Calculated properties

At the r2SCAN+rVV10 level, RbHgInCl₄ [P2₁/m] shows a field gradient Vzz (Hg) of 4.86 ×10²¹ V/m² and a field gradient's asymmetry (Hg) of 0.38. According to r2SCAN, SrIrInSn [R3m] has a quadrupole coupling size (Ir) of 362 MHz and a highest NQR line (Ir) of 181 MHz. At the r2SCAN+rVV10 level, the 197Au Mössbauer spectrum of RbAuPo2 [P4/mbm] shows a quadrupole splitting (Au) of 2.58 mm/s, a field gradient Vzz (Au) of 24.0 ×10²¹ V/m² and a field gradient's asymmetry (Au) of 0.25. According to r2SCAN+SOC, LuCrO2 [P2/c] has a magnetic anisotropy constant of 0.13 MJ/m³ and a magnetic anisotropy energy of 0.049 meV per magnetic atom. According to r2SCAN+SOC, Fe2CoRhP2 [Pmc21] has an orbital moments (spins along b, Co) of 0.014 μB and an orbital moments (spins along c, Co) of 0.011 μB. According to r2SCAN, Sc₂HfNiIr₂Al₃ [Amm2] has a field gradient Vzz (Ir) of 31.8 ×10²¹ V/m², a field gradient's asymmetry (Ir) of 0.14, a quadrupole coupling size (Ir) of 627 MHz and a highest NQR line (Ir) of 315 MHz. At the r2SCAN+SOC level, Hf₃Fe₂Rh [P4/mmm] shows an orbital moments (spins along a, Fe) of 0.023 μB. According to r2SCAN+U+rVV10, NaMnIBr2 [P21/m] has a mean electron effective mass of 1.80 m_e. At the r2SCAN+SOC level, OsCl2F2 [Cmmm] shows a magnetic anisotropy constant of 4.37 MJ/m³ and a magnetic anisotropy energy of 2.4 meV per magnetic atom. According to r2SCAN+rVV10 with HSE06 band edges, Pnma SrZnO2(001) on P21/c Bi2O3(010) (remark: this method missed its lab check) has a conduction offset (film less substrate) of 0.49 eV. At the GW (G0W0 from HSE06) level, Cu₂HgIn₂S₅ [Cm] shows a calculated band gap of 0.97 eV. According to r2SCAN+rVV10, Y₂Se₅ [Cmcm] has a daylight through a 10 nm film of 60 %.